{"compound": "tetragonal Hg2SnSe4", "space_group": "No. 82", "system": "electrons", "method": "r²SCAN+SOC", "remark": "The undoped crystal's own electrons and holes change the coefficient by 10 μV/K or more up to 10¹⁸ per cm³ at 900 K, and the second set's often at heavier doping and lower temperature too. Those values hang on the gap, and on giving electrons and holes the same relaxation time. r2SCAN usually makes a gap too narrow. HSE06 gives these bands a gap of 0.91 eV", "Seebeck coefficient α for a doping density of 1e+18/cm³ at 300 K [uV/K]": -182, "Seebeck coefficient α for a doping density of 1e+19/cm³ at 300 K [uV/K]": -61}
{"compound": "monoclinic RbAuI3", "space_group": "No. 12", "method": "r²SCAN+SOC", "remark": "The undoped crystal's own electrons and holes change the coefficient by 10 μV/K or more up to 10¹⁹ per cm³ at 600 K and up to 10²⁰ at 900 K, and the second set's often at heavier doping and lower temperature too. Those values, of which some even have their sign reversed, hang on the gap, and on giving electrons and holes the same relaxation time. r2SCAN usually makes a gap too narrow. HSE06 gives these bands a gap of 0.79 eV", "intrinsic carrier conc. (T = 300 K) [cm^-3]": 1.7e+15, "intrinsic carrier conc. (T = 600 K) [cm^-3]": 7.1e+17, "intrinsic carrier conc. (T = 900 K) [cm^-3]": 7.3e+18}